PBEsol ΔSCF on r2SCAN+rVV10 geometries predicts that a surface Cu atom (bonded to H and 9 Cu; 0.1 Å below the adsorbate-free surface's top heavy atom; one of 2 alike) beside the adsorbed product of the step SiH3(NiPr2) → SiH3* + NiPr2* on pristine Cu(111) (coverage = 1.14/nm2) (remark: its lab check passed, but had no case like this; the product may have lower forms) has a BE(Cu 2p3/2) relative to the Fermi edge with single-line experimental calibration of 932.67 eV and a copper 2p3/2 core-electron binding energy shift (ΔCEBE) from the same level in the substrate of -0.14 eV.